Calculated properties

crystal  functional  remark  activation barrier with respect to the separately adsorbed reactants [eV]
conversion of adsorbed CH2CH(CH)O and adsorbed oxygen into adsorbed CH2CH(C)O and adsorbed OH on Mo(321)  r²SCAN+rVV10//rev-vdW-DF2  the same calculation in rev-vdW-DF2 missed its lab check  1.49
the reaction cyclo[CCH2CH2CHCHCH2CH2CH]* + O* → cyclo[CCCH2CH2CHCHCH2CH2]* + OH* on Ru(0001)  RPBE//rev-vdW-DF2  -  1.12